DFT results

Calculations on diffusion of interstitial P in α-quartz silicon(IV) oxide (-1 charge state) with CCSD(T) embedded in RPA+ (remark: this method missed its lab check) yield a migration energy barrier in the [0 0 1] direction of 1.36 eV.